Formula & Case & Method & Remark & Result \\
\hline
pristine Ru(10-10) & MoO2Cl2 adsorbed on a full inhibitor layer of (dimethylamino)trimethylsilane (bound by SiMe3(NMe2) → SiC5H14N* + ½ H2; 2.2 per nm²), less one molecule per cell,, lateral cell area: 0.92 nm² & optB88-vdW//r2SCAN+rVV10 & not checked against measurements; its electronic state is in doubt; r2SCAN+rVV10's magnetism here may be an artefact & adsorption energy for molecular (undissociated) adsorption, negative if favourable -3.66 eV \\
aminated m-HfO2(001) slab carrying bridge-bonded NH2 (3.8 nm⁻²) and bridge-bonded OH (3.8 nm⁻²) & reaction C4H9S* + H* → BuSH at a full inhibitor layer of butanethiol (bound by BuSH + NH2* → C4H9S* + NH3; 3.8 per nm²), lateral cell area: 1.06 nm² & transition-state theory on optB88-vdW//r2SCAN+rVV10 & r2SCAN+rVV10 missed its lab check on layers' densities and losses; a lower path may exist; the slab has a lower form & log10 of the net rate per site in s⁻¹ at 150 °C, ignoring competing reactions 0.6; log10 of the net rate per site in s⁻¹ at 250 °C, ignoring competing reactions 4.1; log10 of the net rate per site in s⁻¹ at 350 °C, ignoring competing reactions 6.4; log10 of the net rate per site in s⁻¹ at 450 °C, ignoring competing reactions 7.8 \\
pristine W(110) & reaction MoCl5 → MoCl4* + Cl* at a full inhibitor layer of imidazole (bound by imidazole → C3H3N2* + ½ H2; 6.1 per nm²), lateral cell area: 1.48 nm² & optB88-vdW//r2SCAN+rVV10 & not checked against measurements; the inhibitors move aside, over an unknown barrier & ΔE_TS (vs. separated reactants) -1.25 eV; ΔE_TS, inhibited minus uninhibited surface, each at its best site 4.74 eV \\
amorphous Si3N4 with 4.3×10¹⁴ cm⁻² NH2 and 4.3×10¹⁴ cm⁻² NH & reaction [C2H3O2]* + MoCp2H2 → H* + [C2H3O2]MoH(C5H5)2 (MoCp2H2 = bis(cyclopentadienyl)dihydridomolybdenum) at a full inhibitor layer of acetic acid (bound by AcOH + NH2* → C2H3O2* + NH3; 4.3 per nm²), lateral cell area 1.16 nm², under 10 Pa of gas & transition-state theory on r2SCAN+rVV10 & not checked against measurements; its edge-sharing tetrahedra may be unusually reactive; one patch of a glass that a learned potential made; the slab has a lower form; with estimated vibrations & log10 of the net rate per site in s⁻¹ at 150 °C, ignoring competing reactions -30.3; log10 of the net rate per site in s⁻¹ at 250 °C, ignoring competing reactions -24.8; log10 of the net rate per site in s⁻¹ at 350 °C, ignoring competing reactions -21.1 \\
methylated amorphous SiO2 (a model of SiOCH), with 2.8 Si-CH3 and 1.4 OH per nm² & hydridodimethylaluminium adsorbed on a full inhibitor layer of (dimethylamino)trimethylsilane (bound by SiMe3(NMe2) + H* → SiC3H9* + C2H7N; 0.7 per nm²), 1.45 nm² cell & transition-state theory on HSE06-D3(BJ)//r2SCAN+rVV10 & not checked against measurements; one patch of a glass that a learned potential made; the slab may have a lower form; with estimated vibrations & Arrhenius activation energy E_a,des for desorption of the intact molecule, T = 250 °C 0.84 eV; decadic logarithm of the molecular desorption rate constant in s⁻¹ at 150 °C 8.9; decadic logarithm of the molecular desorption rate constant in s⁻¹ at 250 °C 10.9; decadic logarithm of the molecular desorption rate constant in s⁻¹ at 350 °C 12.2 \\
clean (100)-oriented TiN surface & reaction C4H10O3P* + H2 → BuPO3H2 + H* at a full inhibitor layer of butylphosphonic acid (bound by BuPO3H2 → PC4H10O3* + ½ H2; 5.6 per nm²), lateral cell area: 1.78 nm² & rev-vdW-DF2//r2SCAN+rVV10 & r2SCAN+rVV10 missed its lab check on layers' densities and losses; a higher saddle may lie on the way & ΔE_TS (vs. separated reactants) 2.60 eV; largest local barrier along the path, from an on-path minimum 1.37 eV \\
pristine Rh(111) & MoCl5 adsorbed on a full inhibitor layer of (dimethylamino)trimethylsilane (bound by SiMe3(NMe2) → SiC5H14N* + ½ H2; 2.0 per nm²), lateral cell area 0.99 nm², under 10 Pa of gas & transition-state theory on optB88-vdW//r2SCAN+rVV10 & not checked against measurements; its electronic state is in doubt; r2SCAN+rVV10's magnetism here may be an artefact; the inhibitors move aside, over an unknown barrier; with estimated vibrations & base-10 logarithm of the equilibrium fractional coverage of the intact adsorbate at 400 °C, without reactions 0.0 \\
fully H-terminated Si0.5Ge0.5(100)-(2×1), every dimer atom bearing one H, relative to amorphous SiO2 carrying 4.1 OH per nm² & initial uptake of SiH3Cl with no inhibitor, p_precursor = 10 Pa & transition-state theory on r2SCAN+rVV10 (no better than guessing on published processes) & this method missed its lab check on sticking probabilities; first steps on ideal surfaces, not a film's selectivity; one patch of a glass that a learned potential made; the slab has a lower form; this approach missed its lab check on selectivity & log10 of the uptake rate on SiGe:H relative to that on SiO2, 400 °C -5.9; log10 of the uptake rate on SiGe:H relative to that on SiO2, 500 °C -4.9; log10 of the uptake rate on SiGe:H relative to that on SiO2, 600 °C -4.2 \\